* monoclinic UCd₂O₅ [C2/c], biaxial ε_∥ = +1%, (001) plane: PET-MAD-S 1.6 (machine-learned potential) volume 14.7 A^3/atom
* MgHg6Se5Te2 [R3m]: r2SCAN meta-GGA volume 31.0 A^3/atom